manganous sulfite (MnSO3) (R-3, #148) was studied in r²SCAN+U, where its splitting between the top valence band and the next same-spin band equals 0.00 eV.
Within r²SCAN+rVV10, CsNpPo2 (P63/mmc, #194) is found to have a splitting between the top valence band and the next same-spin band of 0.00 eV.
Within r²SCAN+rVV10, RbLaUS4 (Imma, #74) is found to have a splitting between the top valence band and the next same-spin band of 0.12 eV.
Within r²SCAN+U, Sc2Cr2O7 (C2/m, #12) is found to have a splitting between the top valence band and the next same-spin band of 0.00 eV.
CeZnPO (R-3m) was studied in r²SCAN, where its splitting between the top valence band and the next same-spin band equals 0.00 eV.
Ba2BiAmO6 (C2/m, #12) was studied in r²SCAN, where its splitting between the top valence band and the next same-spin band equals 0.17 eV.
Within r²SCAN+rVV10, Gd2CI2 (P-3m1) is found to have a splitting between the top valence band and the next same-spin band of 0.00 eV.
Within r²SCAN+U, lithium nickel orthosilicate (Li2NiSiO4) (Pc, #7) is found to have a splitting between the top valence band and the next same-spin band of 0.04 eV.